a Sn adatom on Au(100) was studied in transition-state theory on r²SCAN+rVV10 (remark: this method missed its lab check on barriers), where its surface-diffusion hop rate per path, lowest-barrier direction, 25 °C equals 0.60 s⁻¹, its surface-diffusion hop rate per path, lowest-barrier direction, 100 °C equals 200 s⁻¹, its surface-diffusion hop rate per path, lowest-barrier direction, 250 °C equals 150000 s⁻¹ and its surface-diffusion hop rate per path, lowest-barrier direction, 400 °C equals 6.1e+06 s⁻¹.
Within r2SCAN, diffusion of the interstitial H along the coincidence interface of B20 CoSi(001) with Ti-terminated TiN(111) (matched at 6:15 surface cells, rotated by 0°, TiN strained by 1.5% and -2.4%) (remark: this method missed its lab check; an idealized interface; the host has moments that may be an artifact; not relaxed in its magnetic state; r2SCAN probably overstates its magnetism; the interface was relaxed in a higher electronic state) is found to have a ΔE_seg (reference: same defect in bulk CoSi, negative = segregation favored) of -1.19 eV.
an added carbon atom in amorphous Al60Ti40 (in one cell, at the most stable site, with nearby atoms Ti 2.00, Ti 2.03, Al 2.14, Ti 2.15, Ti 2.18, Ti 2.25 Å away) was studied in r2SCAN (remark: a learned potential made the glass), where its approximate partial molar volume of carbon (per atom) equals 5.0 Å3, its change in supercell magnetic moment upon C insertion equals -1.79 μ_B and its largest single-atom displacement in the host matrix (species: Ti) equals 0.33 Å.
Within LAK on r²SCAN geometries, a Ga atom (bonded to 5 O at 1.86 to 1.98 Å) (the lower in coupling of 2 such) in amorphous In-Ga oxide (In:Ga = 1:5) (defect-free, quenched sample 7) (remark: such values missed their lab check; a learned potential made the glass) is found to have a ⁷¹Ga C_Q of -16.3 MHz.
the aqueous oxidation of the Si-H bond of SiF3-H by ClO⁻ (3 further explicit waters, etchant at 1 mol/L, multistep oxidation) was studied in LC-ωPBE-D3(BJ)/SMD//B3LYP-D4 (remark: this method missed its lab check), where its G(first intermediate, adduct) − G(separated reactants) at 25 °C equals -21.3 kJ mol⁻¹, its G_rel(TS2) at 25 °C (Si–O bond making, isolated reactants = 0) equals -5.7 kJ mol⁻¹, its G(INT2, adduct) − G(separated reactants) at 25 °C equals -11.3 kJ mol⁻¹, its Gibbs energy of the third transition state relative to the separated reactants (H-O forms, Si-H breaks and O-Cl breaks, 25 °C) equals 62.0 kJ/mol and its Gibbs free energy change from the separated reactants to the product complex at 25 °C equals -417.2 kJ mol⁻¹.
a stack of two α-In2Se3-type In2S3 quintuple layers in the AbBcA BaCcB configuration with their tetrahedrally coordinated sides at the outer surfaces (under a vertical pressure of 4 GPa, sites lettered from the bottom, anions in capitals) was studied in r²SCAN+rVV10 (remark: not checked against measurements; a layer's own planes slip at some shifts, so it may keep its form only by symmetry), where its E_VBM − E_vac (top-side vacuum, k at 0.39 of Γ→K) equals -5.297 eV, its fraction of the VBM probability density in layer 1 from the bottom equals 50 %, its fraction of the VBM probability density in layer 2 from the bottom equals 50 %, its E_CBM(Γ) − E_vac (top side) equals -4.178 eV, its wavefunction weight on layer 1 from the bottom at the conduction band edge E_c equals 52 % and its wavefunction weight on layer 2 from the bottom at the conduction band edge E_c equals 48 %.
Within r2SCAN, an added chlorine atom in amorphous Ru72B28 (in one cell, at the highest saddle of the easiest endless path, with nearby atoms B 1.82, Ru 2.24, Ru 2.25, Ru 2.30, Ru 2.51, Ru 2.76, Ru 2.79, Ru 2.87 Å away, without zero-point energy) (remark: not checked against measurements; for H in metallic glasses such barriers are mostly above the measured ones; a learned potential made the glass) is found to have an overall activation barrier per atom for permeation from Cl2 in the gas phase of 4.54 eV.
S substituting for Sc at the coincidence interface of Al3Sc(111) with N-terminated wurtzite AlN(000-1) (one solute atom per 1.16 nm², matched at 4:13 surface cells, rotated by 13.9°, AlN strained by 3.2% and 3.2%) was studied in r2SCAN (remark: this method missed its lab check; an idealized interface, with no sites tried inside the AlN; the conductor would break within itself first; the fracture surfaces are metastable), where its free-surface minus interface segregation energy per solute atom (Rice-Wang, negative = embrittling), with the solute on the Al3Sc fracture surface equals -1.16 eV and its ΔW_sep (solute on the Al3Sc fracture surface) equals -0.16 J/m2.